Calculated properties

formula & space group & method & remark & E$_f$ [eV per atom] \\
\hline
tetragonal NiFe$_2$As & #82 & r2SCAN & doubtful: it includes the strain energy of another functional's geometry & -0.03 \\
monoclinic GeSiN$_2$O & #9 & LDA & doubtful: it includes the strain energy of another functional's geometry & -1.38 \\